formula	case	functional	remark	result
Ge	v_Ge–Sb_Ge pair, minimum-energy configuration at every charge state	HSE06	-	formation energy relative to the unstrained crystal at -1.5% hydrostatic volume strain, charge -2, Fermi energy at the valence band edge -73 meV; formation energy relative to the unstrained crystal at +1.5% hydrostatic volume strain, charge -2, Fermi energy at the valence band edge 55 meV; change in defect formation energy at -2% biaxial strain in the (001) plane, most favorable orientation, charge state -2, Fermi level at the VBM -458 meV; change in defect formation energy at +2% biaxial strain in the (001) plane, most favorable orientation, charge state -2, Fermi level at the VBM -366 meV; formation energy at -1% strain under [110] uniaxial stress relative to the unstrained crystal, charge state -2, energetically most favourable orientation, Fermi level at the valence band maximum -238 meV; formation energy at +1% strain under [110] uniaxial stress relative to the unstrained crystal, charge state -2, energetically most favourable orientation, Fermi level at the valence band maximum -89 meV
α-cristobalite SiO2(101) with 4.9 single silanols per nm²	band of the bend of OH bonded to Si (mixed with the Si-O stretch of OH bonded to Si; motion of the slab's own bonds; one mode per cell) at the reacting site before the step O-H* + HfCp(NMe2)3 → O-Hf(NMe2)3* + CpH, 1.6 nm² cell	rev-vdW-DF2	such values missed their lab check in r2SCAN+rVV10	harm. freq. 976 cm-1